Computed values

Ru(0001) (clean surface), reaction [C4H9S]* + MoCl5 → Cl* + [C4H9S]MoCl4 at a full inhibitor layer of butanethiol (bound by BuSH → C4H9S* + ½ H2; 5.7 per nm²), less one molecule per cell,, 1.57 nm² cell, gas at 10 Pa
functional: transition-state theory on r2SCAN+rVV10
remark: not checked against measurements; from a constrained structure, not a true saddle; the adsorbed precursor is ionized, so this holds only at about one per cell; the separated products may be too high; the top may be a constrained point on the way into the layer; with estimated vibrations
log10(r_net / s⁻¹) per site at 250 °C, competing reactions neglected: -7.1
log10(r_net / s⁻¹) per site at 400 °C, competing reactions neglected: -1.4
log10(r_net / s⁻¹) per site at 550 °C, competing reactions neglected: 1.5

OH-terminated hexagonal La2O3(0001) at a coverage of 10.0 OH nm⁻², reaction O-H* + HfCl4 → O-HfCl3* + HCl, 1.20 nm² cell, gas at 10 Pa
functional: transition-state theory on ωB97M-V//r2SCAN+rVV10
remark: r2SCAN+rVV10 missed its lab check on sticking probabilities; a higher saddle may lie on the way; includes a rearrangement of the surface; other bonds change too; the saddle may be that of another motion; the slab has a lower form; the surface has many forms, and lower ones may exist; with estimated vibrations
log10(r_net / s⁻¹) per site at 150 °C, competing reactions neglected: -2.8
log10(r_net / s⁻¹) per site at 250 °C, competing reactions neglected: 0.2
log10(r_net / s⁻¹) per site at 350 °C, competing reactions neglected: 2.2
log10(r_net / s⁻¹) per site at 450 °C, competing reactions neglected: 3.6

W(110) (clean surface), reaction [CH3S]* + MoCl5 → Cl* + [CH3S]MoCl4* at a full inhibitor layer of methanethiol (bound by MeSH → CH3S* + ½ H2; 8.1 per nm²), 1.48 nm² cell, gas at 10 Pa
functional: transition-state theory on optB88-vdW//r2SCAN+rVV10
remark: not checked against measurements; a lower path may exist; a product has no bond to the surface, and might desorb; each molecule is taken to wait as the bound ion; from a constrained structure, not a true saddle; the adsorbed precursor is ionized, so this holds only at about one per cell; with estimated vibrations
log10(r_net / s⁻¹) per site at 250 °C, competing reactions neglected: -17.9
log10(r_net / s⁻¹) per site at 400 °C, competing reactions neglected: -11.3
log10(r_net / s⁻¹) per site at 550 °C, competing reactions neglected: -8.1

Co(0001) (clean surface), reaction [C5H14NSi]* + HfCl4 → Cl* + [C5H14NSi]HfCl3* at a full inhibitor layer of (dimethylamino)trimethylsilane (bound by SiMe3(NMe2) → SiC5H14N* + ½ H2; 2.0 per nm²), 1.47 nm² cell, gas at 10 Pa
functional: transition-state theory on rev-vdW-DF2//r2SCAN+rVV10
remark: not checked against measurements; from a constrained structure, not a true saddle; the rate leaves out the wait in a deeper state, so may be far too fast; the top may be a constrained point on the way into the layer; with estimated vibrations
log10(r_net / s⁻¹) per site at 150 °C, competing reactions neglected: 3.4
log10(r_net / s⁻¹) per site at 250 °C, competing reactions neglected: 2.7
log10(r_net / s⁻¹) per site at 350 °C, competing reactions neglected: 0.8